Computed values

[r²SCAN+rVV10] InThMo₂N₅ (P3): cell volume per atom = 12.6 Å^3/atom
[r²SCAN+rVV10] Mn₂Au₂Te (C2/m): heat of formation = -0.23 eV per atom